Calculated properties

| Formula | Symmetry | Theory | Wavenumber of the lowest-lying optical phonon at the Brillouin zone centre (negative if imaginary) [1/cm] |
|---|---|---|---|
| PtAg3 | R-3m | EAM (force field) | 46.03 |
| Cs2AgCuO4 | Amm2, no. 38 | SevenNet-0 (machine-learned potential) | 49.78 |
| LaY4P5 | Immm, no. 71 | SevenNet-0 (machine-learned potential) | 76.01 |
| Ag3SF2 | Immm, no. 71 | PET-MAD-S 1.6 (machine-learned potential) | 28.54 |